Simulation summary

- ZnCdMg2O4 [P3m1, trigonal], at p = 1.5 GPa: PBE+U frequency of the lowest Γ-point optical mode (negative values denote imaginary frequencies) 54.71 cm-1
- AuHf2 [I4/mmm, tetragonal]: PBEsol frequency of the lowest Γ-point optical mode (negative values denote imaginary frequencies) 83.88 cm-1
- thallium antimony telluride (TlSbTe2) [R-3m, rhombohedral]: PET-OMat-S (machine-learned potential) frequency of the lowest Γ-point optical mode (negative values denote imaginary frequencies) 32.92 cm-1
- TiGeO4 [F-43m]: MACE-MPA-0 (machine-learned potential) frequency of the lowest Γ-point optical mode (negative values denote imaginary frequencies) -73.66 cm-1
- Zn2PI [P-6m2]: PBEsol frequency of the lowest Γ-point optical mode (negative values denote imaginary frequencies) 11.27 cm-1
- InScAl2N4 [P3m1], at 9 GPa: r2SCAN frequency of the lowest Γ-point optical mode (negative values denote imaginary frequencies) 79.65 cm-1, mean clamped-ion dielectric constant 5.263
- K5AgSe3 [P-62m]: PBEsol frequency of the lowest Γ-point optical mode (negative values denote imaginary frequencies) 25.58 cm-1
- HgCdSSe [P3m1, trigonal]: r2SCAN frequency of the lowest Γ-point optical mode (negative values denote imaginary frequencies) 18.62 cm-1
- SrPbHf2O6 [P4/mmm]: SevenNet-0 (machine-learned potential) frequency of the lowest Γ-point optical mode (negative values denote imaginary frequencies) -96.47 cm-1
- ZrSi5N8 [Pm, monoclinic]: PET-MAD-S 1.6 (machine-learned potential) frequency of the lowest Γ-point optical mode (negative values denote imaginary frequencies) 77.40 cm-1
- BST50 (BaSrTi2O6) [Amm2, orthorhombic], -2.4% (001) biaxial strain: PBEsol frequency of the lowest Γ-point optical mode (negative values denote imaginary frequencies) 101.2 cm-1
- HfSSe [P2/m], +1.5% biaxial strain in the (100) plane: MACE-MPA-0+D3(BJ) (machine-learned potential) frequency of the lowest Γ-point optical mode (negative values denote imaginary frequencies) 52.90 cm-1
- GaIn3P4 [P-43m, cubic]: PBE frequency of the lowest Γ-point optical mode (negative values denote imaginary frequencies) 65.99 cm-1
- Al2PtTa [I4/mmm, tetragonal]: PET-OMAD-S (machine-learned potential) frequency of the lowest Γ-point optical mode (negative values denote imaginary frequencies) 87.03 cm-1
- GeSi11 [P3m1, trigonal]: PBEsol frequency of the lowest Γ-point optical mode (negative values denote imaginary frequencies) 62.53 cm-1
- ZnMgO2 [P3m1, trigonal]: LDA frequency of the lowest Γ-point optical mode (negative values denote imaginary frequencies) 134.4 cm-1, mean clamped-ion dielectric constant 3.712
- chalcopyrite LiInS2 [I-42d]: r2SCAN+D3(BJ) frequency of the lowest Γ-point optical mode (negative values denote imaginary frequencies) 86.11 cm-1
- Zr3HfSi3Ge [Pm, monoclinic]: MACE-MPA-0 (machine-learned potential) frequency of the lowest Γ-point optical mode (negative values denote imaginary frequencies) 102.1 cm-1
- Al6AgCo3Pt2 [P-3m1, trigonal]: PET-OMat-S (machine-learned potential) frequency of the lowest Γ-point optical mode (negative values denote imaginary frequencies) 54.29 cm-1
- Zr2CP [P4/mmm, tetragonal]: MACE-MPA-0 (machine-learned potential) frequency of the lowest Γ-point optical mode (negative values denote imaginary frequencies) -78.74 cm-1
- fluorite PrO2 [Fm-3m, cubic], at p = 4 GPa: PET-OMat-S (machine-learned potential) frequency of the lowest Γ-point optical mode (negative values denote imaginary frequencies) 239.0 cm-1
- K2Pb2PSb [P3m1]: PET-MAD-S 1.6 (machine-learned potential) frequency of the lowest Γ-point optical mode (negative values denote imaginary frequencies) 35.26 cm-1
- rock-salt zirconium nitride [Fm-3m, cubic], +4.5% biaxial (110) strain at constant perpendicular cell length: SevenNet-l3i5 (machine-learned potential) frequency of the lowest Γ-point optical mode (negative values denote imaginary frequencies) 303.5 cm-1
- BAlAsSb [Pmm2, orthorhombic]: PBEsol frequency of the lowest Γ-point optical mode (negative values denote imaginary frequencies) 63.83 cm-1